Calculated properties

PbAlPd (F$\bar{4}$3m)
functional: DFT-LDA
density of states within about 0.4 eV of the Fermi level: 0.349 states/eV per atom

Pt$_4$CaGe$_2$ (P4$_2$/mnm), neutral platinum-on-germanium antisite defect, 28-atom cell
functional: DFT (r2SCAN)
density of states within about 0.4 eV of the Fermi level: 0.411 states/eV per atom

Cu$_5$NiCo$_2$ (Pmm2), neutral cobalt-on-copper antisite defect (site 4 of 5), 32-atom cell
functional: DFT-LDA
density of states within about 0.4 eV of the Fermi level: 0.878 states/eV per atom
spin polarisation near the Fermi level: -49.42 %
net spin moment of the cell: 14.64 μB
largest spin moment on one atom: 1.524 μB

FeY$_2$C$_2$ (C2/m), neutral yttrium vacancy (5-fold site), 30-atom cell
functional: DFT (r2SCAN)
remark: doubtful
density of states within about 0.4 eV of the Fermi level: 0.428 states/eV per atom
spin polarisation near the Fermi level: -2.55 %
net spin moment of the cell: 9.303 μB

SrScP (P4/nmm), S substituting for P, 1 in 8
functional: hybrid DFT (HSE06)
density of states within about 0.4 eV of the Fermi level: 0.547 states/eV per atom

FeCo3PtNi3 (R-3m), Mn substituting for Fe, 1 in 4
functional: hybrid DFT (HSE06)
density of states within about 0.4 eV of the Fermi level: 0.286 states/eV per atom
spin polarisation near the Fermi level: -43.56 %
net spin moment of the cell: 49.1 μB
largest spin moment on one atom: 3.910 μB

Ir$_2$Sc$_2$O$_7$ (Fd$\bar{3}$m), neutral oxygen vacancy (next to 4 Sc), 44-atom cell
functional: DFT (PBEsol)
density of states within about 0.4 eV of the Fermi level: 0.555 states/eV per atom

La$_6$P$_5$S (C2/m), yttrium-on-lanthanum substitution (site 2 of 2), 1 in 18
functional: hybrid DFT (HSE06)
density of states within about 0.4 eV of the Fermi level: 0.166 states/eV per atom

TiSi$_2$ (C2/c)
functional: hybrid DFT (HSE06)
density of states within about 0.4 eV of the Fermi level: 0.200 states/eV per atom

CaCu2As2 (Cmme)
functional: HSE12
density of states within about 0.4 eV of the Fermi level: 0.194 states/eV per atom

WVGeSi$_3$ (P4mm)
functional: hybrid DFT (HSE06)
density of states within about 0.4 eV of the Fermi level: 0.254 states/eV per atom

Al$_2$Mn$_2$YC (P4/mmm), silicon-on-carbon substitution, 1 in 4
functional: hybrid DFT (HSE06)
density of states within about 0.4 eV of the Fermi level: 0.331 states/eV per atom
spin polarisation near the Fermi level: -0.20 %
net spin moment of the cell: 23.36 μB
largest spin moment on one atom: 3.473 μB

FeIrRhPd (P4mm)
functional: DFT (r2SCAN)
density of states within about 0.4 eV of the Fermi level: 0.930 states/eV per atom
largest spin moment on one atom: 3.221 μB

Al$_7$Ti (C2/m)
functional: MVS
density of states within about 0.4 eV of the Fermi level: 0.446 states/eV per atom

RuNb$_2$B$_2$ (P4/mnc), gallium-on-boron substitution, 1 in 16
functional: BEEF-vdW
density of states within about 0.4 eV of the Fermi level: 0.572 states/eV per atom

Ir$_3$TbB$_2$ (P6/mmm), sulfur-on-boron substitution, 1 in 12
functional: DFT (PBEsol)
density of states within about 0.4 eV of the Fermi level: 1.251 states/eV per atom
spin polarisation near the Fermi level: -72.92 %
net spin moment of the cell: 35.94 μB
largest spin moment on one atom: 5.901 μB

CsCl-type AlPd
functional: DFT-LDA
density of states within about 0.4 eV of the Fermi level: 0.334 states/eV per atom

Al$_4$Mg$_8$Ca (C2/m), neutral magnesium vacancy (14-fold site), 26-atom cell
functional: DFT (PBEsol)
density of states within about 0.4 eV of the Fermi level: 0.420 states/eV per atom

La5GeSi2 (Fmmm), neutral La vacancy (14-fold site), 32-atom cell
functional: DFT (r2SCAN)
density of states within about 0.4 eV of the Fermi level: 0.853 states/eV per atom

In$_6$Ti$_5$ (Immm)
functional: DFT (PBEsol)
density of states within about 0.4 eV of the Fermi level: 0.868 states/eV per atom
shear modulus (Hill average): 40.33 GPa
Young's modulus (Hill average): 106.2 GPa
Poisson's ratio (Hill average): 0.317
longitudinal speed of sound in a polycrystal: 4.559 km/s
transverse speed of sound in a polycrystal: 2.360 km/s

SnInLaCa (F$\bar{4}$3m), neutral calcium-on-tin antisite defect, 32-atom cell
functional: vdW-DF3-opt1
density of states within about 0.4 eV of the Fermi level: 0.720 states/eV per atom

NiCa$_4$ (R$\bar{3}$m), copper-on-nickel substitution, 1 in 7
functional: DFT (PBEsol)
density of states within about 0.4 eV of the Fermi level: 0.727 states/eV per atom

C15 Co$_2$Ta, rhodium-on-cobalt substitution, 1 in 16
functional: DFT (r2SCAN)
density of states within about 0.4 eV of the Fermi level: 1.018 states/eV per atom
spin polarisation near the Fermi level: -0.07 %
net spin moment of the cell: 24.59 μB
largest spin moment on one atom: 1.594 μB

shandite-type In$_2$Ni$_3$Se$_2$
functional: DFT (PBEsol)
density of states within about 0.4 eV of the Fermi level: 0.501 states/eV per atom